Cu at the Ru(0001)/Ti(0001) coincidence interface, substituting for Ru 1.0 Å from the interface plane, one solute atom per 1.01 nm², matched at 16:13 surface cells, rotated by 13.9°, Ti strained by 2.2% and 2.2% / r²SCAN (remark: not checked against measurements; an idealized interface, with no sites tried inside the Ti) / segregation energy from a substitutional site in bulk Ru (negative if bound) -0.40 eV
Fd-3m Ge_(1−x)Bi_x with x = 0.463% (2.0×10²⁰ substitutional Bi atoms per cm³), periodic array of neutral dopants, at the undoped r2SCAN lattice, no spin-orbit coupling, conduction band edge taken at L / r²SCAN (remark: the same calculation in HSE06 missed its lab check; the sampled k-points may miss some valleys) / rise of the absorption edge (undoped host with as many electrons in jellium) 0.298 eV / optical effective mass (undoped host with as many electrons in jellium) 0.135 m_e / unscreened plasma energy (undoped host with as many electrons in jellium) 1.44 eV
pristine Cu(111), reaction Ru(EtCp)2 → C14H17Ru* + H* (by C-H scission; Ru(EtCp)2 = bis(ethylcyclopentadienyl)ruthenium) at a full inhibitor layer of 3-hexyne (bound by hexyne → C6H9* + ½ H2; 2.7 per nm²), less one molecule per cell,, 1.48 nm² cell, gas at 10 Pa / transition-state theory on rev-vdW-DF2//r2SCAN+rVV10 (remark: not checked against measurements; assumes that the H is carried off; the inhibitors move aside, over an unknown barrier; with estimated vibrations) / log10 of the net rate per site in s⁻¹, ignoring competing reactions (150 °C) -9.6 / log10 of the net rate per site in s⁻¹, ignoring competing reactions (250 °C) -7.9 / log10 of the net rate per site in s⁻¹, ignoring competing reactions (350 °C) -6.7
CHCC on the Ni/Si-terminated (111) surface of NiSi / optB88-vdW//rev-vdW-DF2 (remark: the same calculation in rev-vdW-DF2 missed its lab check) / formation energy (against CH4(g) and H2(g)) 4.09 eV